Computed values

crystal, system, functional, remark, result
6-cation-layer free-standing (10-10) slab of hexagonal wurtzite ZnO (P63mc), "2×1 cell, with 1 × (3 O replaced by 2 N) on each face per 34 Å² cell", r²SCAN+rVV10, not checked against measurements, "Δd_1,2/d_bulk (cation layers counted from the surface, average of both surfaces) -6.0 %; Δd_2,3/d_bulk (cation layers counted from the surface, average of both surfaces) 0.8 %; Δd_3,4/d_bulk (cation layers counted from the surface, average of both surfaces) 0.2 %"
amorphous oxide with a metal composition of In:Ga:Zn = 5:1:3, "O atom (neighbours Zn at 1.95 Å (which has 4 O), Zn at 1.96 Å (4 O), Zn at 2.04 Å (5 O), In at 2.32 Å (5 O); 3.3 Å from the defect) at an O vacancy (charge +1; the missing O was bonded to 2 In, 1 Ga and 1 Zn; nearest metals In at 2.1 Å, Zn at 2.3 Å, In at 2.6 Å, In at 3.2 Å and Ga at 3.2 Å)", LAK on r²SCAN geometries, a learned potential made the glass; it may ionize in a larger cell; this form is never the stable one in HSE06, s-orbital spin population in the atom's PAW sphere 0.008 electrons; spin-up minus spin-down p occupancy of the atom's PAW sphere 0.068 electrons
amorphous Ta2O5 with 4.7×10¹⁴ OH/cm², "reaction O-H* + Ru(C6H6)(chd) → O-Ru(C6H6)(chd·H)* (Ru(C6H6)(chd) = (benzene)(1,3-cyclohexadiene)ruthenium), 1.27 nm² cell, gas at 10 Pa", transition-state theory on r²SCAN+rVV10, this method missed its lab check on sticking probabilities; a lower path may exist; one patch of a glass that a learned potential made; the path runs on past a lower product; the slab has a lower form, log10 of the rate constant of the reverse reaction in s⁻¹ at 250 °C 12.7
the reaction Ni(CH2CHCH2)2* + H* → Ni(CH2CHCH2)* + CH3CHCH2* on Ni(111), -, optB88-vdW//rev-vdW-DF2, "the same calculation in rev-vdW-DF2 missed its lab check; the saddle is only one stage's, and another may be higher; DFT didn't follow the whole path", ΔE‡ from the separately adsorbed reactants 1.10 eV
a stack of Si3N4 on GaN(1-100), interface 1, DFT-HSE06, one small model of the interface; this method missed its lab check, "ΔEv (GaN VBM − a-Si3N4 VBM) -0.68 eV; CB offset for electrons in GaN at the barrier of amorphous Si3N4, EC(a-Si3N4) − EC(GaN) 1.91 eV"
adsorbed GaCl on bare Cu(111), "coverage 1.14 per nm², intact", r²SCAN+rVV10, -, "E_def(surface) 0.02 eV; distortion energy of the adsorbate, E_dist,ads 0.04 eV; adsorbate-surface interaction energy relative to the deformed fragments -1.94 eV; adsorption energy contribution from nonlocal vdW correlation -0.25 eV; ZPE change on adsorption 0.03 eV; highest-frequency harmonic mode of the adsorbate 431 cm^-1"
GaN, "P atom occupying a N lattice site (PN), charge +1, spin 1/2, about C1 symmetry, nucleus: N with 4 Ga at 1.93 to 1.97 Å, 3.2 Å from the atom with the most spin", r²SCAN on HSE06 geometries, in a test radical the isotropic part was over 25% off the all-electron value, isotropic hyperfine parameter A_iso of ¹⁴N 6.94 MHz; nitrogen-14 anisotropic hyperfine parameter (A∥ − a)/2 4.03 MHz
the gas-phase reaction SiH2Br2 + H2O → SiH2Br(OH) + HBr, -, r²SCAN-D4//PBE0-D3(BJ), -, reaction enthalpy at 298 K -11.8 kJ/mol